Within DFT (r2SCAN), a Ga atom (bonded to 4 O at 1.80 to 1.93 Å) in non-crystalline In–Ga–Zn oxide with [In]:[Ga]:[Zn] = 2:2:1 (defect-free, melt-quenched sample 1) (remark: such values missed their lab check; a learned potential made the glass) is found to have a quadrupole coupling C_Q of ⁷¹Ga of 23.9 MHz and a field-gradient asymmetry η of 0.61.

Within DFT (r2SCAN), an In atom (bonded to 5 O; to 6 O without the defect; 2.48 Å from the defect) at an O vacancy holding two H (charge 0; as two H on metals; the missing O was bonded to 3 In and 1 Zn; nearest metals In at 2.0 Å, In at 2.5 Å, Zn at 2.5 Å, In at 2.7 Å and In at 2.8 Å) in non-crystalline In–Ga–Zn oxide with [In]:[Ga]:[Zn] = 5:1:3 (remark: such values missed their lab check, which had only other elements; a learned potential made the glass; includes a lasting rearrangement of the glass) is found to have a quadrupole coupling C_Q of ¹¹⁵In of -108 MHz and a field-gradient asymmetry η of 0.63.

BCl3 adsorbed on Si(111), with one Cl on each top Si atom (coverage 0.87 per nm², intact) was studied in RPBE-D3//r²SCAN+rVV10 (remark: not checked against measurements), where its adsorption energy (negative if bound) equals -0.24 eV.

Within DFT (r2SCAN), Rh_Si in zinc-blende Si0.5Ge0.5 (space group F-43m) (ordered alloy, ground-state structure in each charge state) (remark: not checked against measurements) is found to have a relaxation volume (charge +1, Fermi level at the valence band top) of -0.7 Å³, a relaxation volume (charge +1, Fermi level at the conduction band bottom) of -3.5 Å³, a slope of the formation energy with tensile biaxial strain in the (001) plane (charge +1, Fermi level at the valence band top) of 5 meV/% and a slope of the formation energy with tensile strain under uniaxial stress along [110] (charge +1, Fermi level at the valence band top) of 2 meV/%.

single Pb atom on freestanding pristine monolayer TiS2 in the 1T phase (adatom at its binding site) was studied in r²SCAN+rVV10 (remark: the spin state depends on the k-mesh), where its Hirshfeld moment of Pb equals 0.01 μB and its net spin moment equals 0.98 μB.

AlMe3 adsorbed on hydroxylated wurtzite ZnO(0001), with 5.6 bridging OH per nm² (coverage 0.92 per nm², intact) was studied in RPBE-D3//r²SCAN+rVV10 (remark: not checked against measurements; partly dissociated, with a bond stretched by over 18%; the slab has an unscreened polarization field; at best metastable, as a reacted form is lower in r2SCAN+rVV10; a bond of the surface opens), where its adsorption energy (against half a free Al2Me6 molecule) equals -1.95 eV.

the reaction IrO(MeCp)* → Ir(MeCp)* + O* on Ir(211) was studied in rev-vdW-DF2 (remark: this method missed its lab check), where its activation barrier from the adsorbed reactant equals 0.36 eV.

Within PBEsol on r²SCAN geometries, an extra Zn atom in amorphous Ta2O5 (charge +2, mean over cells) (remark: not checked against measurements; a learned potential made the glass) is found to have a barrier to migrate 10 Å from its lowest site of 1.28 eV.